First-principles data

At the PBE level, a substitutional N impurity at the O site (site 5 of 6) in Mg2CdZn3O6 [P3m1, no. 156] (1 in 18) shows a lattice constant a of 3.330 Å, a lattice constant c of 16.24 Å, a mean distance from the doped site to its 4 nearest neighbours of 2.103 Å and a change in volume per atom of 0.044 %.